DFT results

Formula & System & Method & O–H bond length of the H with the most positive partial charge [Å] & Zero-point energy (ZPE) [kJ mol⁻¹] & Ligancy of Ce \\
\hline
[Ce(CH$_{4}$N$_{2}$O)(H$_{2}$O)$_{7}$]3+ (solvent: water) & dodecahedral, doublet, ligand bound by 1 carbonyl O; ligand, in any protonation state: urea & B3LYP-D4/C-PCM with no outer waters & 0.971 & 602.2 & 8 \\